First-principles data

Calculations on a neutral native vanadium interstitial in VGeO4 (I-4) (30-atom supercell) with HSE06 (remark: doubtful) yield a theoretical widest gap near the Fermi level of 0.838 eV.
With HSE06, we obtain for Co substituting for V in B-V2O5 (C2/c) (1 in 8) a theoretical widest gap near the Fermi level of 2.014 eV, a theoretical gap between filled and empty levels of 2.014 eV, a net spin moment of the cell of 2 μB and a largest spin moment on one atom of 1.001 μB. In experiments on undoped V2O5 (Pmmn), the band gap is 2.24 eV (single crystal, semiconducting state).
Calculations on Ca2LiNTe (P4/mmm) with TASK yield a theoretical widest gap near the Fermi level of 1.360 eV and a theoretical gap between filled and empty levels of 1.360 eV.
Calculations on a neutral arsenic antisite on the indium site (site 1 of 2) in Ga2In4P3As3 (P-4m2) (24-atom supercell) with TM yield a theoretical widest gap near the Fermi level of 0.224 eV and a theoretical gap between filled and empty levels of 0.224 eV.
With HSE06, we obtain for tellurium replacing sulfur (site 5 of 5) in Zn5HgS5Se (P3m1) (1 out of 20) a theoretical widest gap near the Fermi level of 2.022 eV and a theoretical gap between filled and empty levels of 2.022 eV.
Calculations on a neutral tin antisite on the magnesium site (site 1 of 2) in ZnSnMg2O4 (Pm) (32-atom supercell) with r2SCAN yield a theoretical widest gap near the Fermi level of 1.205 eV and a theoretical gap between filled and empty levels of 1.205 eV.
With HSE06, we obtain for a neutral aluminum antisite on the gallium site (site 3 of 4) in ordered Ga0.5Al0.5P0.875As0.125 (R3m) (48-atom supercell) a theoretical widest gap near the Fermi level of 1.743 eV and a theoretical gap between filled and empty levels of 1.743 eV.
Calculations on a neutral beryllium antisite on the silver site in VAgBeO4 (I-4) (35-atom supercell) with PBEsol (remark: doubtful: the moment doesn't fit the electron count, so bands are partly filled on this k-mesh) yield a theoretical widest gap near the Fermi level of 1.879 eV and a theoretical gap between filled and empty levels of 0.000 eV.
With HSE06, we obtain for a neutral fluorine vacancy defect (3-fold site) in Ag2CaGeF8 (Cmmm) (24-atom supercell) a theoretical widest gap near the Fermi level of 1.670 eV, a theoretical gap between filled and empty levels of 0.609 eV, a net spin moment of the cell of 1 μB and a largest spin moment on one atom of 0.105 μB.
With RS-DDH, we obtain for RhNaK2F6 (Fm-3m) a theoretical widest gap near the Fermi level of 7.489 eV and a theoretical gap between filled and empty levels of 7.489 eV.
Calculations on aluminum nitride (R3m) with MS1 yield a theoretical widest gap near the Fermi level of 4.407 eV and a theoretical gap between filled and empty levels of 4.407 eV. When AlN (phase not stated) is measured, the band gap is 6.2 eV (298 K, second group's measurement, ±0.1 eV, optical absorption).
Calculations on a neutral tellurium antisite on the selenium site in Cd6SSe2Te3 (Pmm2) (24-atom supercell) with DD-RSH-CAM yield a theoretical widest gap near the Fermi level of 1.638 eV and a theoretical gap between filled and empty levels of 1.638 eV.
With WC, we obtain for a neutral silicon vacancy defect in barium thiosilicate (P2_1/m) (28-atom supercell) a theoretical widest gap near the Fermi level of 1.658 eV and a theoretical gap between filled and empty levels of 1.658 eV.
With HSE06, we obtain for S substituting for F in a sheet of AcFBrI (1 in 9) a theoretical widest gap near the Fermi level of 2.806 eV, a theoretical gap between filled and empty levels of 1.573 eV, a net spin moment of the cell of 1 μB and a largest spin moment on one atom of 0.420 μB.
With N12, we obtain for gallium replacing aluminum in cesium pentafluoroaluminate (P4/mmm) (1 out of 4) a theoretical widest gap near the Fermi level of 6.295 eV and a theoretical gap between filled and empty levels of 6.295 eV.
Calculations on a neutral oxygen vacancy defect (next to 2 Al, 1 Cu and 1 In) in ordered CuIn0.5Al0.5O2 (Pmma) (32-atom supercell) with DD-PBE0 yield a theoretical widest gap near the Fermi level of 2.933 eV and a theoretical gap between filled and empty levels of 2.933 eV.